When BI* on Cu(111) is calculated with rev-vdW-DF2, the nearest-neighbour B_ads–Cu_surf distance is 2.02 Å and the B–I bond distance in the adsorbate is 2.11 Å.